interstitial F beneath the mixed Si/Ti-terminated (131) surface of C54 TiSi₂, a < b < c convention, 1.4 F nm⁻², most stable subsurface site at a depth of 2.15–4.3 Å / rev-vdW-DF2 (remark: metastable, as a structure with a displaced host atom lies lower) / vibrational frequency of F in the fixed host (lowest of three modes): 215 cm⁻¹ / vibrational frequency of F in the fixed host (middle of three modes): 345 cm⁻¹ / vibrational frequency of F in the fixed host (highest of three modes): 407 cm⁻¹
interstitial fluorine just below the silicon-terminated (112) surface of tetragonal MoSi₂, least strongly bound atom of the F adlayer (9.7 nm⁻², 8 per cell), lowest-energy site at a depth of 2.15 to 4.3 Å, other adatoms remaining on the surface / rev-vdW-DF2 (remark: a whole plane shifted sideways, so it may depend on the slab's size) / vibrational frequency of F in the fixed host (lowest of three modes): 340 cm⁻¹ / vibrational frequency of F in the fixed host (middle of three modes): 377 cm⁻¹ / vibrational frequency of F in the fixed host (highest of three modes): 442 cm⁻¹
W(110) with F at the transition state for inward diffusion, adsorbed F at 10.5 nm⁻² (6/cell), least-bound atom only, rest left on the surface, connecting its best site in the top 2.15 Å with its best site 2.15–4.3 Å into the slab / rev-vdW-DF2 (remark: the saddle leads to a state with another adatom moved) / vibrational frequency of F in the fixed host (lower of two modes across the path): 534 cm⁻¹ / vibrational frequency of F in the fixed host (higher of two modes across the path): 697 cm⁻¹
atomic F on the Al-terminated γ-TiAl(110) surface, indices of the four-atom cell, the most weakly bound atom of an adsorbed layer of 4.4 F atoms/nm² (3 per cell), with the others left on the surface, most stable site / rev-vdW-DF2 / vibrational frequency of F in the fixed host (lowest of three modes): 173 cm⁻¹ / vibrational frequency of F in the fixed host (middle of three modes): 261 cm⁻¹ / vibrational frequency of F in the fixed host (highest of three modes): 376 cm⁻¹